Calculated properties

Formula; Space group; System; Theory; Result
TiRuO₃; R3c, no. 161; +1% uniaxial strain along [0001]; PBE; calculated band gap 0.39 eV
ordered TiSi₀.₇₅Ge₀.₂₅; P2/m, no. 10; -1.2% biaxial strain in the (001) plane; PBEsol; "density of states within about 0.2 eV of the Fermi level 0.537 states/eV per atom; energy relative to the unstrained cell 3.141 meV/atom; mean in-plane stress, positive in tension -2.267 GPa"